Simulation summary

crystal & space group & case & theory & theoretical smallest direct gap [eV] \\
\hline
HfTiO4 & C2/m, #12 & (100) slab, 12.2 Å thick & PBE+U & 2.465 \\